* Mg2Pd8Zn in No. 123, point defect Cd(Pd) (site 1 of 3), 1 out of 32: PET-OMAD-S (machine-learned potential) substitution energy -0.60 eV